amorphous WO3 with an OH density of 4.1 nm⁻², as a model of native W oxide, reaction O-H* + MoF6 → O-MoF5* + HF, A = 1.46 nm², P = 10 Pa by transition-state theory on ωB97M-V//r2SCAN+rVV10 (remark: r2SCAN+rVV10 missed its lab check on sticking probabilities; an upper limit; one patch of a glass that a learned potential made; with estimated vibrations) => log10 of the net rate per site in s⁻¹ at 150 °C, for this reaction in the absence of competing ones -6.3, log10 of the net rate per site in s⁻¹ at 250 °C, for this reaction in the absence of competing ones -5.2, log10 of the net rate per site in s⁻¹ at 350 °C, for this reaction in the absence of competing ones -4.4, log10 of the net rate per site in s⁻¹ at 450 °C, for this reaction in the absence of competing ones -3.8